Computed values

| Crystal | Symmetry | Case | Functional | Result |
|---|---|---|---|---|
| tetragonal Pd₄PtNiMg₆ | #139 | - | PBEsol+DMFT | maximum dynamically screened moment of a d shell in the paramagnetic state 0.071 μB; largest instantaneous d-electron local moment 0.874 μB; quasiparticle mass enhancement factor m*/m_b 1.084 |
| tetragonal MnPdLaGe₂ | #119 | at p = 5 GPa | PBEsol+DMFT | maximum dynamically screened moment of a d shell in the paramagnetic state 3.200 μB; largest instantaneous d-electron local moment 3.422 μB |
| Fe2PtPd | P4/mmm | +2.4% biaxial strain in the (001) plane | PBEsol+DMFT | maximum dynamically screened moment of a d shell in the paramagnetic state 2.806 μB; largest instantaneous d-electron local moment 2.954 μB |
| MnFe | Cmmm | - | PBEsol+DMFT | maximum dynamically screened moment of a d shell in the paramagnetic state 0.795 μB; largest instantaneous d-electron local moment 2.200 μB; quasiparticle mass enhancement factor m*/m_b 1.961 |
| tetragonal MnCrCaP₂ | #119 | under biaxial strain of +3% in the (100) plane | PBEsol+DMFT | maximum dynamically screened moment of a d shell in the paramagnetic state 1.638 μB; largest instantaneous d-electron local moment 2.422 μB |
| cubic AlIrRuHf | #216 | - | PBEsol+DMFT | maximum dynamically screened moment of a d shell in the paramagnetic state 0.019 μB; largest instantaneous d-electron local moment 1.405 μB |
| MgY2Co2 | Immm | at 1.5 GPa | PBEsol+DMFT | maximum dynamically screened moment of a d shell in the paramagnetic state 0.158 μB; largest instantaneous d-electron local moment 1.413 μB; quasiparticle mass enhancement factor m*/m_b 1.273 |
| orthorhombic WVO₅ | #38 | - | PBEsol+DMFT | maximum dynamically screened moment of a d shell in the paramagnetic state 0.656 μB; largest instantaneous d-electron local moment 1.559 μB; quasiparticle mass enhancement factor m*/m_b 2.192 |